ferroelectric o-phase (Pca21) Hf0.5Zr0.5O2 (001) layer between two grounded Ti-terminated TiN (111) contacts, 8 cation planes thick, ordered alloy, rock-salt TiN strained to fit the film, abrupt single-domain model, polarization counted from cubic fluorite, polarized from bottom to top, with one added O atom in the top electrode, one per 79 Å², neutral cell, planes counted from the interface that the polarization points away from; r²SCAN+rVV10 (remark: not checked against measurements; an electrode reconstructed; the defect may be spread over several sites; the film became distorted at an interface); Bader charge averaged over the cations in cation plane 1 2.19 e; Bader charge averaged over the cations in cation plane 2 2.67 e; Bader charge averaged over the cations in cation plane 3 2.67 e; Bader charge averaged over the cations in cation plane 4 2.67 e; Bader charge averaged over the cations in cation plane 5 2.67 e; Bader charge averaged over the cations in cation plane 6 2.64 e
short-circuited Mo(110)/Pca2_1-ZrO2(001)/Mo(110) heterostructure, 8 cation planes thick, bcc Mo strained to fit the film, abrupt single-domain model, polarization counted from cubic fluorite, with 1/2 O removed and 1/2 N added for each outermost cation at its top interface, polarized away from the top interface, planes counted from the interface that the polarization points away from; r²SCAN+rVV10 (remark: not checked against measurements); Bader charge averaged over the cations in cation plane 1 2.45 e; Bader charge averaged over the cations in cation plane 2 2.68 e; Bader charge averaged over the cations in cation plane 3 2.68 e; Bader charge averaged over the cations in cation plane 4 2.68 e; Bader charge averaged over the cations in cation plane 5 2.68 e; Bader charge averaged over the cations in cation plane 6 2.68 e